First-principles data

We ran r2SCAN+rVV10 on P63/mmc C(0001) on P4/nmm LaOCl(001) and found that its shortest distance across is 3.42 Å and its interface dipole is -0.152 eV. We ran r2SCAN+rVV10 with HSE06 band edges on a film of body-centered cubic W(110) on t-ZrO₂(100) (remark: this method failed a lab check: a barrier's change between two metals on one substrate) and found that its electron barrier is 1.31 eV and its hole barrier is 4.38 eV.